Simulation summary

r²SCAN run on tetragonal K₂HgSnSe₄ in I-42m, No. 121, (001) in-plane biaxial strain of -1.5% finished: energy relative to the unstrained structure = 2.097 meV atom⁻¹, average in-plane normal stress (+ tensile, − compressive) = -0.803 GPa
PBEsol+D3(BJ)+U run on orthorhombic Cd₂HgSnS₄ in Pmm2, No. 25 finished: average volume per atom = 26.1 Å³/atom
HSE run on Cs2ZnH4 in I4/mmm finished: calculated bandgap = 2.50 eV
PET-OMat-S (machine-learned potential) run on cubic Ni₆Cu₂C in Fm-3m, No. 225 finished: E_f = 0.00 eV/atom